formula; symmetry; case; theory; remark; ΔE_sub [eV]
intermetallic Ag3Li3Ga2; P-6m2, #187; cadmium at the silver position (CdAg), 1 in 9; PBE; doubtful: it includes the strain energy of another functional's geometry; 0.0
intermetallic PdBi; P6_3/mmc, #194; lead at the bismuth position (PbBi), 1 in 16; PBE; -; 0.2
InAg3O2 (indium silver oxide); R-3m, #166; magnesium at the indium position (MgIn), 1 in 4; PBE; -; -1.7
SiGe; R-3m; As substituting for Si, 1 in 14; MACE-MPA-0+D3(BJ) (machine-learned potential); -; 0.0
In4GaAlN6 (indium gallium aluminum nitride); P3m1, #156; sulfur at the nitrogen position (SN) (site 4 of 6), 1 in 18; PBE; doubtful: it includes the strain energy of another functional's geometry; 0.5
InGaAl2N4 (indium gallium aluminum nitride); P-42m, #111; silicon at the aluminum position (SiAl), 1 in 8; PBEsol; -; 1.5
Pd4GeSi; P-6, #174; arsenic at the germanium position (AsGe) (site 3 of 3), 1 in 6; PBEsol; doubtful: it includes the strain energy of another functional's geometry; 0.4
A15 Nb3Ir; -; palladium at the iridium position (PdIr), 1 in 8; PET-OMat-S (machine-learned potential); -; 1.2